{"formula": "RuRhGa2", "sg": "Fm-3m", "xc": "r²SCAN", "ΔE for Ga(s) release [eV/atom]": 0.78}
{"formula": "RhPtGa", "sg": "Pnma", "xc": "r²SCAN", "ΔE for Ga(s) release [eV/atom]": 1.52}